DFT results

crystal; symmetry; system; theory; result
Fe₄Co; Fmmm; -; r2SCAN meta-GGA; "N(E) within ~0.2 eV of E_F 0.495 states/eV per atom; near-E_F spin polarization -48.93 %; maximum spin magnetic moment on a single atom 2.803 Bohr magnetons"
LaAg2Sn2; I4/mmm; -; HSE06 hybrid DFT; N(E) within ~0.2 eV of E_F 0.217 states/eV per atom
IrAlO₄(100); Cmmm; t_film = 6.2 Å; DFT-LDA; N(E) within ~0.2 eV of E_F 0.461 states/eV per atom
FePt₂Ni₈; -; (100) thin film, roughly 12 angstroms thick, using the ordered phase's crystallographic axes, outermost platinum atoms replaced by cobalt; r2SCAN meta-GGA; "N(E) within ~0.2 eV of E_F 0.913 states/eV per atom; near-E_F spin polarization -63.86 %; maximum spin magnetic moment on a single atom 3.093 Bohr magnetons"
LaTiNi₂Ge₂(112̄0); P3̄m1; t_film = 6.1 Å; TASK; N(E) within ~0.2 eV of E_F 0.943 states/eV per atom
CaPd4Sn2; I4/mcm; (101) surface, 14.5 Å film; DFT-LDA; N(E) within ~0.2 eV of E_F 0.401 states/eV per atom
Th₂Ge(101); I4/mcm; t_film = 6.9 Å; r2SCAN meta-GGA; N(E) within ~0.2 eV of E_F 1.062 states/eV per atom
CoCu₈(001); I4/mmm; t_film = 7.1 Å; r2SCAN+rVV10; "N(E) within ~0.2 eV of E_F 0.391 states/eV per atom; near-E_F spin polarization -8.52 %; maximum spin magnetic moment on a single atom 1.958 Bohr magnetons"
NbPd₇(100); I4/mmm; t_film = 3.9 Å; r2SCAN meta-GGA; N(E) within ~0.2 eV of E_F 0.585 states/eV per atom
CrRu₅Al₄; P4/mmm; -; DFT (PBEsol); "N(E) within ~0.2 eV of E_F 0.742 states/eV per atom; near-E_F spin polarization 18.29 %; G_H 121.7 GPa; Young's modulus E in the Hill approximation 310.6 GPa; elastic constant C11 363.6 GPa; elastic constant C12 162.3 GPa"
ordered W₀.₅Mo₀.₅Ge₂(010); Cmmm; t_film = 8.2 Å; HSE06 hybrid DFT; N(E) within ~0.2 eV of E_F 0.374 states/eV per atom
NiCuAl(110); I4mm; t_film = 6.2 Å; DFT (PBEsol); N(E) within ~0.2 eV of E_F 0.429 states/eV per atom